According to DFT-r2SCAN, a (111)-oriented surface of L12 Ir3Sc (6.7 Å film) (remark: doubtful: it includes the strain energy of another functional's geometry) has a surface energy per unit area of 2.19 J/m².